Simulation summary

monoclinic hafnium dioxide (#14), carbon at the oxygen position complexed with niobium at the hafnium position, charge -1, on the O site with 4 Hf at 2.14 to 2.25 Å
functional: r²SCAN
net atomic charge from Bader analysis for one Hf atom 3.0 Å from the center of the defect: 2.57 e
mean Bader charge on 2 O atoms at 3.2 Å from the defect centre: -1.29 e
mean Bader charge on 2 O atoms at 3.3 Å from the defect centre: -1.29 e
net atomic charge from Bader analysis for one O atom 3.4 Å from the center of the defect: -1.29 e
net atomic charge from Bader analysis for one O atom 3.5 Å from the center of the defect: -1.35 e
net atomic charge from Bader analysis for one O atom 3.7 Å from the center of the defect: -1.35 e